First-principles data

Nb2V3Si4 (P2_1/c, no. 14) | DFT (r2SCAN) | elastic constant (C44) 104 GPa | elastic constant (C55) 102 GPa | elastic constant (C66) 137 GPa | elastic constant (C15) 0.8 GPa | elastic constant (C25) -13.1 GPa | elastic constant (C35) -0.7 GPa
PrAs2 (P2_1/c, no. 14) | DFT (r2SCAN) | electrons per atom (filled shells, Pr 5d) 2.1 | electrons per atom (filled shells, As 4s) 1.6 | band centre from the valence band top (filled shells, As 4s) -10.67 eV | electrons per atom (filled shells, As 4p) 3.5 | band centre from the valence band top (filled shells, As 4p) -2.80 eV